{"compound": "Cd2SnO4", "space_group": "C2/m", "method": "optB88-vdW", "directionally averaged hole effective mass (harmonic mean) [m_0]": 1.486}